Crystal; Case; Method; Remark; Mean Fermi velocity [10⁵ m/s]
awaruite (Ni3Fe); under biaxial strain of +4.5% in the (111) plane, other dimensions fixed; r²SCAN; doubtful; 3.546